{"compound": "[Cd(C₆H₅O₂)(H₂O)₄]⁺ in aqueous solution", "system": "distorted octahedral, singlet, ligand bound by 1 phenolic O and 1 phenolic OH, protonated at coordinated phenolic O; ligand, in any protonation state: catecholate", "method": "B3LYP-D4/C-PCM with no outer waters", "d(Cd–O_phenolic) [angstrom]": 2.182, "bond length from Cd to the ligand's phenolic OH [Å]": 2.412, "r_min(Cd–O_water) [angstrom]": 2.333, "Cd–H2O bond length (max) [angstrom]": 2.383}